Calculations on the gas-phase reaction HCHO → HCO + H with PBE0-D3(BJ) (remark: not checked against measurements) yield a reaction enthalpy at 298 K of 356.3 kJ/mol and a reaction entropy at 298 K and 1 bar of 120 J/(mol K). With CCSD(T)//ωB97X-D3(BJ), we obtain for the protonolysis reaction TaF5(g) + N2H4(g) → Ta(NH2NH)F4(g) + HF(g) (remark: the same calculation in ωB97M-V missed its lab check on transition metals' reaction enthalpies) a reaction enthalpy at 298 K of 21.3 kJ/mol. With r2SCAN-D4//PBE0-D3(BJ), we obtain for the gas-phase reaction Zr(OEt)4 + H2O → Zr(OH)(OEt)3 + EtOH (remark: not checked against measurements) a reaction enthalpy at 298 K of 11.5 kJ/mol. With PBE0-D3(BJ), we obtain for the gas-phase reaction Lu(NEtMe)3 → LuH(NEtMe)2 + MeN=CHMe (remark: not checked against measurements) a reaction enthalpy at 298 K of 183.0 kJ/mol and a reaction entropy at 298 K and 1 bar of 197 J/(mol K). Calculations on the gas-phase reaction TaCl4(OtBu) → TaCl4(OH) + Me2C=CH2 with PBE0-D3(BJ) (remark: not checked against measurements) yield a reaction enthalpy at 298 K of 100.5 kJ/mol and a reaction entropy at 298 K and 1 bar of 180 J/(mol K). Calculations on the gas-phase reaction InBr3 + HF → InFBr2 + HBr with CCSD(T)//PBE0-D3(BJ) (remark: not checked against measurements) yield a reaction enthalpy at 298 K of 77.1 kJ/mol. Calculations on the gas-phase addition Mo((CH3)3CN)2(N(CH3)2)2 + H2O → Mo((CH3)3CNH)((CH3)3CN)(N(CH3)2)2(OH) with r2SCAN-D4//ωB97X-D3(BJ) (remark: not checked against measurements) yield a reaction enthalpy at 298 K of -24.3 kJ/mol. Calculations on the gas-phase reaction LaBr3 + NH3 → LaBr2(NH2) + HBr with PBE0-D3(BJ) (remark: not checked against measurements) yield a reaction enthalpy at 298 K of 121.2 kJ/mol and a reaction entropy at 298 K and 1 bar of 12 J/(mol K). With ωB97M(2)//PBE0-D3(BJ), we obtain for the gas-phase reaction TeH(NHtBu) → Te + tBuNH2 (remark: not checked against measurements; spin-orbit coupling is treated only roughly) a reaction enthalpy at 298 K of 54.9 kJ/mol. With CCSD(T)//PBE0-D3(BJ), we obtain for the gas-phase reaction cyclo[CH2CH2CH2CH2CH2CH2CH2CH2] → cyclo[CH2CH2CH2CH2CH2CH2CH2CH] + H a reaction enthalpy at 298 K of 393.8 kJ/mol. Calculations on the gas-phase reaction SnMe3(NEt2) → SnMe3(NHEt) + C2H4 with ωB97M-V//PBE0-D3(BJ) (remark: not checked against measurements) yield a reaction enthalpy at 298 K of 77.0 kJ/mol, a Gibbs energy of reaction at 298 K and 1 bar of 25 kJ/mol, a Gibbs energy of reaction at 500 K and 1 bar of -11 kJ/mol and a Gibbs energy of reaction at 700 K and 1 bar of -47 kJ/mol. With PW6B95-D3(BJ)//ωB97X-D3(BJ), we obtain for the vapor-phase conversion of Si(CH3)4 and Si2H6 into SiH(CH3)3 and CH3SiH2SiH3 by exchange of ligands (remark: not checked against measurements) a reaction enthalpy at 298 K of 5.7 kJ/mol. With PBE0-D3(BJ), we obtain for the gas-phase reaction Al(EtCp) → Al(CH3) + cyclo[C(CH2)CHCHCHCH] (remark: not checked against measurements) a reaction enthalpy at 298 K of 270.1 kJ/mol and a reaction entropy at 298 K and 1 bar of 168 J/(mol K). With ωB97M-V//PBE0-D3(BJ), we obtain for the gas-phase reaction MoCpMe(CO)3 + H2 → MoHMe(CO)3 + CpH (remark: not checked against measurements) a reaction enthalpy at 298 K of 249.1 kJ/mol, a Gibbs energy of reaction at 298 K and 1 bar of 224 kJ/mol, a Gibbs energy of reaction at 500 K and 1 bar of 206 kJ/mol and a Gibbs energy of reaction at 700 K and 1 bar of 189 kJ/mol. With CCSD(T)//PBE0-D3(BJ), we obtain for the gas-phase reaction SiMe3(NMe2) + H2O → SiMe2(NMe2)(OH) + CH4 a reaction enthalpy at 298 K of -113.5 kJ/mol. With ωB97M-V//ωB97X-D3(BJ), we obtain for the gas-phase reaction Mo(N(CH3)2)4 + SiH3NHSiH3 → Mo(N(SiH3)2)(N(CH3)2)3 + HN(CH3)2 (second reactant: a molecular model of an imide bridge; surface modeled: silicon nitride) (remark: not checked against measurements) a reaction enthalpy at 298 K of -5.9 kJ/mol, a Gibbs energy of reaction at 100 °C and 1 bar of -8.7 kJ/mol, a Gibbs energy of reaction at 200 °C and 1 bar of -9.6 kJ/mol, a Gibbs energy of reaction at 300 °C and 1 bar of -10.4 kJ/mol and a Gibbs energy of reaction at 400 °C and 1 bar of -11.3 kJ/mol. Calculations on the gas-phase reaction Al(acac)Cl2 → Al(CH3)Cl2 + CH3C(O)CHCO (acac: acetylacetonate) with PBE0-D3(BJ) (remark: not checked against measurements) yield a reaction enthalpy at 298 K of 363.1 kJ/mol and a reaction entropy at 298 K and 1 bar of 217 J/(mol K). With PBE0-D3(BJ), we obtain for the gas-phase reaction W(NEt2)5 → WH(NEt2)4 + EtN=CHMe (remark: not checked against measurements) a reaction enthalpy at 298 K of 86.0 kJ/mol and a reaction entropy at 298 K and 1 bar of 232 J/(mol K). Calculations on the gas-phase reaction AlH(CH3)I → Al(CH3) + HI with ωB97M(2)//PBE0-D3(BJ) (remark: the same calculation in ωB97M-V missed its lab check) yield a reaction enthalpy at 298 K of 258.2 kJ/mol. Calculations on the gas-phase reaction Sc(Me-amd)3 → Sc(Me-amd)2 + Me-amd (Me-amd: N,N'-dimethylacetamidinate) with ωB97M(2)//PBE0-D3(BJ) (remark: not checked against measurements) yield a reaction enthalpy at 298 K of 465.4 kJ/mol. Calculations on the gas-phase reaction Al(CH3)3 + Si(OH)(NH2)3 → Al(OSi(NH2)3)(CH3)2 + CH4 (second reactant: a molecular model of a silanol on nitride; surface modeled: silicon nitride) with PW6B95-D3(BJ)//ωB97X-D3(BJ) (remark: not checked against measurements; the new group bends back onto the metal, which a surface may not allow) yield a reaction enthalpy at 298 K of -214.2 kJ/mol. With RPBE//PBE0-D3(BJ), we obtain for the gas-phase reaction Al(iPr-amd)I2 → Al(iPr-amd)I + I (iPr-amd: N,N'-diisopropylacetamidinate) (remark: not checked against measurements) a reaction enthalpy at 298 K of 312.8 kJ/mol. With CCSD(T)//PBE0-D3(BJ), we obtain for the gas-phase reaction GaH3 + H2O → GaH2(OH) + H2 (remark: not checked against measurements) a reaction enthalpy at 298 K of -57.0 kJ/mol. With ωB97M-V//PBE0-D3(BJ), we obtain for the gas-phase reaction SiH3(NMe2) + NH3 → SiH3(NH2) + HNMe2 (remark: not checked against measurements) a reaction enthalpy at 298 K of 3.6 kJ/mol, a Gibbs energy of reaction at 298 K and 1 bar of -1 kJ/mol, a Gibbs energy of reaction at 500 K and 1 bar of -5 kJ/mol and a Gibbs energy of reaction at 700 K and 1 bar of -8 kJ/mol. Calculations on the protonolysis reaction IrH(CO)4(g) + CH3OH(g) → Ir(CH3O)(CO)4(g) + H2(g) with CCSD(T)//ωB97X-D3(BJ) (remark: the same calculation in ωB97M-V missed its lab check on transition metals' reaction enthalpies) yield a reaction enthalpy at 298 K of 101.5 kJ/mol. With PBE0-D3(BJ), we obtain for the gas-phase reaction Al(C2H5)2(EtCp) → Al(cyclo[C(CH2CH2)CHCHCHCH])(C2H5) + C2H6 (remark: not checked against measurements) a reaction enthalpy at 298 K of 55.3 kJ/mol and a reaction entropy at 298 K and 1 bar of 138 J/(mol K). Calculations on the gas-phase protolysis GeCl4 + HCOOH → GeCl3OCHO + HCl with r2SCAN-D4//ωB97X-D3(BJ) yield a reaction enthalpy at 298 K of 32.1 kJ/mol. Calculations on the vapor-phase conversion of CuCl into CuH(CH3)Cl via CH4 oxidative addition with CCSD(T)//ωB97X-D3(BJ) (remark: the same calculation in ωB97M-V missed its lab check on transition metals' reaction enthalpies; a large T1 diagnostic; a species has a lower, rearranged form) yield a reaction enthalpy at 298 K of 269.8 kJ/mol. With PBE0-D3(BJ), we obtain for the gas-phase reaction Ni(dmap)2 + HF → NiF(dmap) + Hdmap (dmap: 1-dimethylamino-2-propoxo) (remark: not checked against measurements; a ground state's spin is unsure) a reaction enthalpy at 298 K of 39.8 kJ/mol and a reaction entropy at 298 K and 1 bar of 100 J/(mol K). Calculations on the gas-phase reaction CH3N(CH3)CH2C(CH3)O → CH3N(CH2)CH3 + CH3CO with CCSD(T)//PBE0-D3(BJ) (remark: not checked against measurements) yield a reaction enthalpy at 298 K of 310.5 kJ/mol. Calculations on the gas-phase abstraction Ru(cymene)(tmm) + CH3 → Ru(cyclo[C(C(CH3)2)CHCHC(CH3)CHCH])(tmm) + CH4 (cymene: p-cymene, tmm: trimethylenemethane) with ωB97M-V//ωB97X-D3(BJ) (remark: this method missed its lab check on transition metals' reaction enthalpies) yield a reaction enthalpy at 298 K of -69.6 kJ/mol, a Gibbs energy of reaction at 100 °C and 1 bar of -68.1 kJ/mol, a Gibbs energy of reaction at 200 °C and 1 bar of -67.4 kJ/mol, a Gibbs energy of reaction at 300 °C and 1 bar of -66.5 kJ/mol and a Gibbs energy of reaction at 400 °C and 1 bar of -65.6 kJ/mol. With ωB97M(2)//PBE0-D3(BJ), we obtain for the gas-phase reaction Ta(NtBu)(NEtMe)3 + H2 → Ta(NtBu)H(NEtMe)2 + HNEtMe (remark: not checked against measurements) a reaction enthalpy at 298 K of 82.5 kJ/mol.